Simulation summary

Sb-substituted 4H-SiC (P63mc, dopant concentration 3.8×10²⁰ cm⁻³, 0.781% of Si positions), periodic array of neutral dopants, site beside 4 C (hexagonal), at the undoped r2SCAN lattice, site symmetry 3m, no spin-orbit coupling; LAK on r2SCAN geometries (remark: the same calculation in HSE06 missed its lab check; another form is close in energy, and other methods may prefer it); electron optical mass parallel to c for the rigid-band host at equal carrier concentration: 0.460 m_0; optical effective mass perpendicular to the c axis (undoped host, rigid bands, same electron concentration): 0.405 m_0
chlorine-doped SnO2 (P42/mnm) with [Cl_O] = 8.6×10²⁰ cm⁻³ (1.56% of that sublattice), periodic array of neutral dopants, at the undoped r2SCAN lattice, site symmetry mm2, no spin-orbit coupling; DFT (r2SCAN) (remark: the same calculation in HSE06 missed its lab check; another form is close in energy, and other methods may prefer it); electron optical mass parallel to c for the rigid-band host at equal carrier concentration: 0.332 m_0; optical effective mass perpendicular to the c axis (undoped host, rigid bands, same electron concentration): 0.405 m_0
InGaZnO4 (space group R3m) doped with 1.4×10²¹ cm⁻³ Ti on 11.1% of the Zn sites, crystal with Ga and Zn in separate layers, periodic array of neutral dopants, at the undoped r2SCAN lattice, no spin-orbit coupling; LAK on r2SCAN geometries (remark: the same calculation in HSE06 missed its lab check); electron optical mass parallel to c for the rigid-band host at equal carrier concentration: 0.518 m_0; optical effective mass perpendicular to the c axis (undoped host, rigid bands, same electron concentration): 0.444 m_0
InGaZnO4 (space group R3m) doped with 3.1×10²¹ cm⁻³ Hf on 25% of the Ga sites, crystal with Ga and Zn in separate layers, periodic array of neutral dopants, at the undoped r2SCAN lattice, no spin-orbit coupling; DFT (r2SCAN) (remark: the same calculation in HSE06 missed its lab check); electron optical mass parallel to c for the rigid-band host at equal carrier concentration: 1.01 m_0; optical effective mass perpendicular to the c axis (undoped host, rigid bands, same electron concentration): 0.561 m_0
GaN (P63mc) at a doping level of 1.2×10²¹ cm⁻³ (2.78% substitution of N by Te), periodic array of neutral dopants, at the undoped r2SCAN lattice, no spin-orbit coupling; HSE06 on r2SCAN geometries (remark: this method missed its lab check); electron optical mass parallel to c for the rigid-band host at equal carrier concentration: 0.413 m_0; optical effective mass perpendicular to the c axis (undoped host, rigid bands, same electron concentration): 0.465 m_0
InGaZnO4:Ta (R3m) at a doping concentration of 7.7×10²⁰ cm⁻³ (6.25% of Ga replaced), crystal with Ga and Zn in separate layers, periodic array of neutral dopants, at the undoped r2SCAN lattice, no spin-orbit coupling; TASK on r2SCAN geometries (remark: the same calculation in HSE06 missed its lab check); electron optical mass parallel to c for the rigid-band host at equal carrier concentration: 0.655 m_0; optical effective mass perpendicular to the c axis (undoped host, rigid bands, same electron concentration): 0.456 m_0
InGaZnO4:Si (R3m) at a doping concentration of 7.7×10²⁰ cm⁻³ (6.25% of In replaced), crystal with Ga and Zn in separate layers, periodic array of neutral dopants, at the undoped r2SCAN lattice, no spin-orbit coupling; TASK on r2SCAN geometries (remark: the same calculation in HSE06 missed its lab check); electron optical mass parallel to c for the rigid-band host at equal carrier concentration: 0.414 m_0; optical effective mass perpendicular to the c axis (undoped host, rigid bands, same electron concentration): 0.396 m_0
4H-SiC (P63mc) with P on 1.56% of the Si sites (7.6×10²⁰ cm⁻³), periodic array of neutral dopants, site beside 4 C (quasi-cubic), at the undoped r2SCAN lattice, site symmetry 3m, no spin-orbit coupling; TASK on r2SCAN geometries (remark: the same calculation in HSE06 missed its lab check; another form is close in energy, and other methods may prefer it); electron optical mass parallel to c for the rigid-band host at equal carrier concentration: 0.497 m_0; optical effective mass perpendicular to the c axis (undoped host, rigid bands, same electron concentration): 0.373 m_0